Task: estimate the r2SCAN+U result for CsVS2O8 (P-3) (at a temperature of 600 K).
Answer: percent 4-phonon contribution to τ⁻¹ of heat-carrying phonons 21 and Wigner coherence term as a percentage of total κ_L 27

Q: What does r²SCAN give for Th2O(PO4)2 (Cmce) (at 300 K)?
A: The percent 4-phonon contribution to τ⁻¹ of heat-carrying phonons is 13 and the Wigner coherence term as a percentage of total κ_L is 10.

Task: estimate the r²SCAN result for Na4RuH6 (sodium ruthenium hydride) (R-3c) (at a temperature of 300 K).
Answer: percent 4-phonon contribution to τ⁻¹ of heat-carrying phonons 20 and Wigner coherence term as a percentage of total κ_L 11

Task: estimate the r²SCAN result for Sc2(CN2)3 (scandium carbodiimide) (R-3c) (at a temperature of 300 K).
Answer: percent 4-phonon contribution to τ⁻¹ of heat-carrying phonons 7 and Wigner coherence term as a percentage of total κ_L 5

Q: What does r2SCAN+rVV10 give for KCs2BP2 (C2/m) (at a temperature of 300 K)?
A: The percent 4-phonon contribution to τ⁻¹ of heat-carrying phonons is 13 and the Wigner coherence term as a percentage of total κ_L is 23.

Task: estimate the r²SCAN result for CaMg2(PO4)2 (P-3) (at 600 K).
Answer: percent 4-phonon contribution to τ⁻¹ of heat-carrying phonons 20 and Wigner coherence term as a percentage of total κ_L 28

Task: estimate the r²SCAN result for Mn4P6N12S (I-43m) (at a temperature of 600 K).
Answer: percent 4-phonon contribution to τ⁻¹ of heat-carrying phonons 8

Task: estimate the r²SCAN result for kieserite-type MgSeO4·H2O (at a temperature of 300 K).
Answer: percent 4-phonon contribution to τ⁻¹ of heat-carrying phonons 8 and Wigner coherence term as a percentage of total κ_L 9

Task: estimate the r²SCAN result for Ca4TbO(BO3)3 (Cm) (at 300 K).
Answer: percent 4-phonon contribution to τ⁻¹ of heat-carrying phonons 25 and Wigner coherence term as a percentage of total κ_L 35

Task: estimate the r²SCAN result for H6O2KAlF6 (Pa-3) (at a temperature of 300 K).
Answer: percent 4-phonon contribution to τ⁻¹ of heat-carrying phonons 11

Task: estimate the r²SCAN result for aluminate sodalite Al6Cd4O12S (at a temperature of 600 K).
Answer: percent 4-phonon contribution to τ⁻¹ of heat-carrying phonons 14 and Wigner coherence term as a percentage of total κ_L 11

Q: What does r²SCAN give for Mg2BaSi2O7 (C2/c) (at a temperature of 300 K)?
A: The percent 4-phonon contribution to τ⁻¹ of heat-carrying phonons is 24.

Task: estimate the r²SCAN result for ordered Ba0.5Ca0.5CO3 (P321) (at a temperature of 300 K).
Answer: percent 4-phonon contribution to τ⁻¹ of heat-carrying phonons 11 and Wigner coherence term as a percentage of total κ_L 24

Q: What does r²SCAN give for SrCu2(BO3)2 (strontium copper borate) (I-42m) (at a temperature of 300 K)?
A: The percent 4-phonon contribution to τ⁻¹ of heat-carrying phonons is 28 and the Wigner coherence term as a percentage of total κ_L is 26.

Q: What does r2SCAN+U give for tavorite lithium iron sulfate fluoride (at a temperature of 300 K)?
A: The percent 4-phonon contribution to τ⁻¹ of heat-carrying phonons is 14 and the Wigner coherence term as a percentage of total κ_L is 19.

Task: estimate the r²SCAN result for CaTa2O6 (calcium metatantalate) (P42/mnm) (at a temperature of 300 K).
Answer: percent 4-phonon contribution to τ⁻¹ of heat-carrying phonons 19 and Wigner coherence term as a percentage of total κ_L 18

Q: What does r²SCAN give for Na2Se2O7 (P-1) (at a temperature of 300 K)?
A: The percent 4-phonon contribution to τ⁻¹ of heat-carrying phonons is 14 and the Wigner coherence term as a percentage of total κ_L is 30.

Task: estimate the r²SCAN result for CuBSe2 (C2/m) (at a temperature of 300 K).
Answer: percent 4-phonon contribution to τ⁻¹ of heat-carrying phonons 27

Task: estimate the r2SCAN+U result for CeH2CP2O6 (C2/m) (at a temperature of 600 K).
Answer: percent 4-phonon contribution to τ⁻¹ of heat-carrying phonons 16 and Wigner coherence term as a percentage of total κ_L 18

Task: estimate the r²SCAN result for Sr(N3)2 (strontium diazide) (Fddd) (at a temperature of 300 K).
Answer: percent 4-phonon contribution to τ⁻¹ of heat-carrying phonons 9 and Wigner coherence term as a percentage of total κ_L 12

Task: estimate the r²SCAN result for CdP2O6 (cadmium metaphosphate) (C2/c) (at a temperature of 300 K).
Answer: percent 4-phonon contribution to τ⁻¹ of heat-carrying phonons 23 and Wigner coherence term as a percentage of total κ_L 36

Q: What does r²SCAN give for LiH2PO3 (lithium dihydrogen phosphite) (Pna21) (at a temperature of 300 K)?
A: The percent 4-phonon contribution to τ⁻¹ of heat-carrying phonons is 10 and the Wigner coherence term as a percentage of total κ_L is 13.

Task: estimate the r²SCAN result for BaPdO3 (barium palladium oxide) (P63cm) (at a temperature of 300 K).
Answer: percent 4-phonon contribution to τ⁻¹ of heat-carrying phonons 5

Task: estimate the r²SCAN result for ordered Ba0.5Sr0.5CO3 (C2/c) (at a temperature of 300 K).
Answer: percent 4-phonon contribution to τ⁻¹ of heat-carrying phonons 13 and Wigner coherence term as a percentage of total κ_L 20